DFT results

1. cubic CdPdRhSc (space group F-43m, no. 216), using the ScRhNiCd cell parameters: HISS (remark: without LO-TO splitting) ω_max(Γ) 243 cm⁻¹
2. Ta3Co2Cu (space group P-3m1): EAM (force field) cell volume per atom 14 Å^3/atom